## C (carbon) (Fd-3m), nickel substitutional (NiC), charge -2, spin 1, about C3v symmetry, nucleus: C with 4 C at 1.53 to 1.55 Å, 3.92 Å from the atom with the most spin, mean of 6 alike
hybrid DFT (HSE06) results
smallest-magnitude principal value of the ¹³C hyperfine tensor: 10.8 MHz
principal ¹³C hyperfine coupling constant of intermediate magnitude: 10.8 MHz
principal ¹³C hyperfine coupling constant of largest magnitude: 14.3 MHz
core spin-polarisation contribution to the ¹³C Fermi contact term: -0.90 MHz